Computed values

| compound | symmetry | method | formation enthalpy [eV/atom] |
|---|---|---|---|
| CaZnO2 | Pnma | r2SCANh | -2.40 |